Simulation summary

We ran HSE06 ΔSCF on r²SCAN+rVV10 geometries on a surface Al atom (bonded to 5 O; 1.5 Å below the adsorbate-free surface's top heavy atom) beside reacted CF2 (split into CF (on Al and O) and F (on Al)) on bare, unpassivated (0001) surface of the α polymorph of Al2O3 (adsorbate coverage of 0.73 per nm²) (remark: its lab check passed, but had no case like this; other products may be lower) and found that its Al 2p3/2 BE shift from the substrate signal is 0.34 eV. We ran harmonic transition-state theory on optB88-vdW//rev-vdW-DF2 on the decomposition of adsorbed Al(CH3)3 to adsorbed Al(CH3)2 and CH3 over the molybdenum (110) surface with 7.1 preadsorbed CH3 per square nanometer (slab area 1.12 × 10⁻¹⁴ cm² per cell) (remark: the same calculation in rev-vdW-DF2 missed its lab check on clean surfaces' barriers; the layer rearranges into a higher form than its reference, and a lower one may exist; getting through the layer probably has a higher barrier; may be too fast, as any rise to the separated fragments isn't counted) and found that its base-10 logarithm of the forward reaction rate constant in s⁻¹ at 200 °C is 0.0, its base-10 logarithm of the forward reaction rate constant in s⁻¹ at 300 °C is 1.7, its base-10 logarithm of the forward reaction rate constant in s⁻¹ at 400 °C is 3.0 and its log10 of the unblocked reaction probability per gas-surface encounter at 300 °C (no blocking by the layer) is -9.8. When Sb-doped orthorhombic Pbcn Hf0.5Zr0.5O2 with 6.25% of cation sites doped and charge-compensating O vacancies on 1.56% of O sites (unstressed, disorder represented by a single Hf15Zr15Sb2O63 quasirandom cell) is calculated with r²SCAN+rVV10 (remark: not checked against measurements), the energy relative to the polar orthorhombic Pca2_1 phase is 91.2 meV per formula unit. When the reaction O-SiH(NMe2)2* + H → O-Si(NMe2)2* + H2 (hydrogen abstraction by a radical; following O-H* + SiH(NMe2)3 → O-SiH(NMe2)2* + HNMe2; the grafted Si is bonded to one O of the surface) on α-cristobalite SiO2(101) with 4.9 single silanols per nm² (1.63 nm² cell) is calculated with RPBE//r²SCAN+rVV10 (remark: not checked against measurements), the precursor-state adsorption energy before reaction (negative = bound) is 0.08 eV, the E(separated products) − E(separated reactants) is -0.63 eV, the pre-desorption reaction energy, from separated reactants to adsorbed products is -0.62 eV and the product desorption energy is -0.01 eV. We ran ωB97M-V//ωB97X-D3(BJ) on the bimolecular gas-phase exchange SiH(CH3)3 + Zn(C2H5)2 → SiH(CH2CH3)(CH3)2 + Zn(C2H5)(CH3) (remark: not checked against measurements) and found that its ΔH of reaction at 298 K is -9.9 kJ mol⁻¹, its molar Gibbs energy change on reaction at 100 °C and a pressure of 1 bar is -16.2 kJ mol⁻¹, its molar Gibbs energy change on reaction at 200 °C and a pressure of 1 bar is -17.8 kJ mol⁻¹, its molar Gibbs energy change on reaction at 300 °C and a pressure of 1 bar is -19.3 kJ mol⁻¹ and its molar Gibbs energy change on reaction at 400 °C and a pressure of 1 bar is -20.8 kJ mol⁻¹. We ran scalar-relativistic Hartree-Fock on a single gas-phase pair of neutral Nb and Cs atoms (lowest potential curve found, separated-atom asymptote set to zero) (remark: not checked against measurements) and found that its pair potential V(r) at r = 1.4 Å is 65.48 eV, its pair potential V(r) at r = 1.5 Å is 45.39 eV, its pair potential V(r) at r = 1.6 Å is 31.75 eV, its pair potential V(r) at r = 1.8 Å is 15.88 eV, its pair potential V(r) at r = 2 Å is 7.926 eV and its pair potential V(r) at r = 2.2 Å is 3.970 eV. We ran spin-polarized r²SCAN+rVV10 on geometries relaxed without spin on a short-circuited MoN(0001)/HfO2(001)/MoN(0001) capacitor with a polar Pca2_1 film and Mo-terminated electrodes (8-cation-layer monodomain film, abrupt interfaces, NiAs-type MoN electrodes strained to match, cubic fluorite as the polarization reference) (remark: the same calculation in HSE06 missed its lab check; the electrode is strained by up to 5.7%) and found that its electron SBH at the interface on the tail side of the polarization vector is 1.71 eV, its n-type Schottky barrier with polarisation pointing towards the interface is 2.17 eV, its p-type Schottky barrier with polarisation pointing away from the interface is 3.28 eV and its Schottky barrier for holes ΦBp (P toward the contact) is 2.82 eV. When a surface Si atom (bonded to 3 Co, and to N of the adsorbate; 0.1 Å above the adsorbate-free surface's top heavy atom) beside intact adsorbed SiH3(NEt2) on bare CoSi2(111) slab whose topmost trilayer is Si–Co–Si (adsorbate coverage of 0.91 per nm²) is calculated with r²SCAN on r²SCAN+rVV10 geometries (remark: at best metastable, as a reacted form is lower), the ground-state Bader charge of Si is 0.80 e and the Bader charge of Si with the core hole (hole charge included) is -0.02 e. We ran PBEsol on diffusion of the Ga_{Ru}-V_{Ru} complex in hcp Ru (path: the lowest for long-range travel) and found that its diffusion energy barrier is 2.23 eV. When Al/Ni-terminated NiAl(110) with adsorbed C2H2 is calculated with rev-vdW-DF2 (remark: this method missed its lab check), the adsorbate binding energy (negative = attractive) is -2.15 eV and the formation energy relative to CH4(g) and H2(g) is 2.35 eV. When O_i in amorphous InGaZnO4 with a low mass density of 5.53 g/cm³ (mean across sites) is calculated with r2SCAN (remark: a learned potential made the glass; not checked against measurements, and a related check on crystals missed), the (0/2-) transition level above the valence band is 0.43 eV. When Li_{i} diffusion in cubic diamond (C) (path: the lowest for long-range travel, charge +1) is calculated with PBEsol (remark: the same calculation in r2SCAN missed its lab check), the lowest principal value of the migration dipole tensor, P_saddle − ⟨P_ground⟩ with the ground state averaged over its orientations (positive when it dilates the lattice) is -8.6 eV, the ΔP2 (ΔP1 ≤ ΔP2 ≤ ΔP3), principal values of the saddle-point elastic dipole minus the orientation-averaged ground-state dipole, positive = expansive is 9.7 eV and the max. principal value of the migration dipole tensor, transition state minus orientational average of the ground state (> 0 for expansion) is 9.7 eV.